Simulation summary

gas-phase reaction SiF3(iPr-amd) → SiF3 + iPr-amd, iPr-amd: N,N'-diisopropylacetamidinato
functional: PBE0-D3(BJ)
shortest Si-N distance to the leaving ligand in the reactant: 1.797 Å
longest Si-N distance to the leaving ligand in the reactant: 1.971 Å
total Wiberg-Mayer bond order to the leaving ligand: 1.07
Bader charge on the leaving ligand in the reactant: -0.70 e
electronic dissociation energy to unrelaxed fragments: 547 kJ/mol